Computed values

amorphous-phase HfO₂, θ(F) = 6.7 nm⁻², top Hf atom (originally bonded to 5 F and 1 O) carrying 2 Me2amd (the surface has 2 F fewer; Me2amd = N,N'-dimethylacetamidinate), simulation cell with a 1.19 nm² cross-section parallel to the surface by r2SCAN+rVV10 (remark: a state may be metastable; crowded by its periodic images; one patch of a glass that a learned potential made; the surface is metastable, as it has a lower form) => Hf Bader charge 2.72 e, combined Bader charge of the ligands -1.13 e, outward relaxation of the Hf atom 0.24 Å, shortest bond distance from the Hf atom to the surface 1.96 Å, number of bonds anchoring the hafnium atom to the surface that remain 4